Q: What does SevenNet-l3i5 (machine-learned potential) give for a neutral missing F atom (VF) in trigonal RbNaHgF6 (space group P312) (27-atom cell, chemical potentials of the pure elements)?
A: The formation energy is 0.6 eV.

Q: What does HISS give for rhombohedral Ca4NiO6 (space group R-3c) (remark: doubtful)?
A: The computed widest gap near the Fermi level is 3.578 eV.

Q: What does DFT-LDA give for the (010) face of monoclinic LaCoC (space group P21/c) (6.2 Å thick layer) (remark: doubtful: it includes the strain energy of another functional's geometry)?
A: The surface energy is 1.6 J/m2.

Q: What does r2SCAN+SOC give for a neutral Bi-on-Sn antisite defect (BiSn) in trigonal Ba3Sn2BiO9 (space group P-3m1) (30-atom cell, chemical potentials of the pure elements) (remark: doubtful: it includes the strain energy of another functional's geometry)?
A: The formation energy is 3.0 eV.

Q: What does BLYP give for a neutral C interstitial in TiTaCu (space group P4/nmm) (24-atom cell, from the pure elements) (remark: doubtful: it includes the strain energy of another functional's geometry)?
A: The formation energy is -0.5 eV.

Task: estimate the GGA-PBEsol result for the (001) face of rock-salt CrN (space group Fm-3m) (18.2 Å thick layer) (remark: not the ground state; doubtful: the cell isn't fully relaxed).
Answer: magnetic moment 0.8 μB/atom

Q: What does v2-sregTM give for the (0001) face of hexagonal IrZn2Ge (space group P63/mmc) (16.4 Å thick layer)?
A: The density of states within about 0.2 eV of the Fermi level is 0.197 states/eV per atom.

Task: estimate the HSEsol+SOC result for the (010) face of monoclinic VMo4 (space group C2/m) (8.7 Å thick layer) (remark: doubtful: it includes the strain energy of another functional's geometry).
Answer: surface energy 3.5 J/m2

Q: What does r²SCAN give for the (110) face of cubic MnRuNiAl (space group F-43m) (6.2 Å thick layer)?
A: The surface energy is 2.2 J/m2.

Q: What does r²SCAN give for the (001) surface of BaCrS2 (space group P4/nmm) (9.0 Å film)?
A: The density of states within about 0.2 eV of the Fermi level is 0.124 states/eV per atom, the spin polarisation near the Fermi level is 99.96 % and the largest spin moment on one atom is 3.450 μB.

Task: estimate the r2SCAN+SOC result for the (100) face of tetragonal LaPtGe3 (space group I4mm) (6.7 Å thick layer).
Answer: surface energy 0.9 J/m2

Q: What does HSE give for the (10-10) face of trigonal La3Te2S (space group P-3m1) (11.2 Å thick layer) (remark: doubtful: it includes the strain energy of another functional's geometry)?
A: The surface energy is 0.9 J/m2.

Task: estimate the HSE result for an Ag-for-Au substitution (AgAu) in tetragonal La2AuGa7 (space group P-4m2) (1 out of 4).
Answer: substitution energy 0.7 eV

Task: estimate the GGA-PBEsol result for cubic Rb2NbI6 (space group Fm-3m).
Answer: formation energy -1.1 eV/atom

Task: estimate the PET-OMat-S (machine-learned potential) result for a Mn-for-Rh substitution (MnRh) in trigonal RuRhCo (space group P3m1) (1 out of 9).
Answer: substitution energy -0.1 eV

Task: estimate the HSE result for orthorhombic Cu2O (space group Cmcm).
Answer: formation energy -0.4 eV/atom
In experiments on Cu2O (Pn-3m), the formation enthalpy is -170 kJ/mol (298 K).

Task: estimate the AM05 result for tetragonal Ca2Au4Ga3Sn (space group P-4m2).
Answer: density of states within about 0.4 eV of the Fermi level 0.402 states/eV per atom

Q: What does r2SCAN+SOC give for a Mg-for-Au substitution (MgAu) in trigonal FrAu3Se2 (space group P-3m1) (1 out of 18)?
A: The substitution energy is 0.0 eV.

Q: What does GGA-PBEsol give for monoclinic CrFeSb4 (space group P2/m)?
A: The magnetic moment is 0.3 μB/atom.

Task: estimate the DFT-LDA result for an ultrathin sheet of 4Hb-TaS2 (space group P63/mmc) (2L).
Answer: density of states within about 0.2 eV of the Fermi level 0.619 states/eV per atom

Q: What does GGA-PBEsol give for orthorhombic V6Co5Ir (space group Immm)?
A: The formation energy is -0.1 eV/atom.

Q: What does GGA-PBEsol give for tetragonal BaMgPt2In (space group I-4m2)?
A: The bulk modulus is 80 GPa.

Q: What does TPSSh give for a neutral missing Ta atom (VTa) in orthorhombic Ta2O5 (space group Cmcm) (42-atom supercell)?
A: The computed gap between filled and empty levels is 1.762 eV, the net spin moment of the cell is 1 μB and the largest spin moment on one atom is 0.455 μB.

Task: estimate the r²SCAN result for a neutral missing Au atom (VAu) in orthorhombic Pt5AuZn2 (space group Pbam) (32-atom supercell).
Answer: mean outward shift of the defect site's first shell of neighbours -0.085 Å and largest shift of a host atom 0.126 Å

Task: estimate the GGA-PBEsol result for monoclinic Ba7Sb4O (space group C2/m).
Answer: bulk modulus 24 GPa

Q: What does HSE give for the (100) face of tetragonal Ru5Ir4 (space group I4/mmm) (12.1 Å thick layer)?
A: The work function is 4.4 eV.

Task: estimate the PET-OMAD-S (machine-learned potential) result for the (001) face of orthorhombic LaIrGe2 (space group Cmcm) (4.4 Å thick layer).
Answer: surface energy 1.0 J/m2

Q: What does HSE give for triclinic Na2H4NiSe2O10 (space group P-1)?
A: The computed widest gap near the Fermi level is 5.364 eV, the computed gap between filled and empty levels is 5.364 eV and the largest spin moment on one atom is 1.772 μB.

Task: estimate the r2SCAN+rVV10 result for a S-for-O substitution (SO) (next to 1 Cr, 2 Ni and 1 Zn) in orthorhombic ZnCrNiO4 (space group Imma) (1 out of 16).
Answer: density of states within about 0.4 eV of the Fermi level 0.303 states/eV per atom, spin polarisation near the Fermi level 99.69 %, net spin moment of the cell 16 μB and largest spin moment on one atom 2.478 μB

Task: estimate the r²SCAN result for a Hf-for-Sc substitution (HfSc) in hexagonal ScCu3Ga2 (space group P63/mmc) (1 out of 6).
Answer: density of states within about 0.4 eV of the Fermi level 0.334 states/eV per atom

Q: What does rMS-RPBEl give for tetragonal HfCuSiAs (space group P4/nmm)?
A: The density of states within about 0.2 eV of the Fermi level is 0.174 states/eV per atom.

Q: What does SevenNet-l3i5 (machine-learned potential) give for monoclinic ordered Ga0.5Al0.5Cl2 (space group P21/c)?
A: The volume is 34 Å³/atom.